Computed values

compound & symmetry & case & functional & workfunction [eV] \\
\hline
Hf4CN3 & R-3m & (11-20) surface, 4.8 Å film & DFT-r2SCAN & 3.51 \\